Computed values

vdW-DF3-opt2 gives PtRu2Zr3 [P4/mmm] (+3% biaxial strain in the (001) plane) a D(E) averaged from about 0.2 eV below to about 0.2 eV above EF of 0.928 states/eV per atom.
r²SCAN gives Al2Ru2Ce2C [C2/m] (-0.5% uniaxial strain along [100]) (remark: doubtful: the run may have ended in a false, metastable or unconverged electronic or spin state) a D(E) averaged from about 0.2 eV below to about 0.2 eV above EF of 1.350 states/eV per atom, a spin polarization P close to the Fermi level of 58.67 % and a maximum local spin moment of 0.712 μB.
SevenNet-l3i5 (machine-learned potential) predicts that CdPt6Sc [P4/mmm] (on the lattice of ScPt6Zn) has a bulk modulus B0 of 237 GPa.
MACE-MPA-0 (machine-learned potential) gives NaKSe [P4/nmm] a GH of 11.08 GPa, an E_VRH of 28.13 GPa, an elastic modulus C11 of 39.56 GPa, an elastic modulus C12 of 4.72 GPa, an elastic modulus C13 of 15.00 GPa and an elastic modulus C33 of 34.93 GPa.
r²SCAN gives CuGaSi2O6 [R3] (+1% biaxial strain in the (0001) plane) a CBM effective mass of 0.37 m0.
HSE06 predicts that FeHfSi [P4/nmm] has a mean atomic volume of 14.9 Å^3/atom.
LDA predicts that ZrSnTi2S8 [P3m1] (remark: doubtful: it includes the strain energy of another functional's geometry) has an enthalpy of formation of -1.24 eV/atom.
HSE06 predicts that Cr5VTa4 [P4/mmm] has a D(E) averaged from about 0.2 eV below to about 0.2 eV above EF of 0.824 states/eV per atom.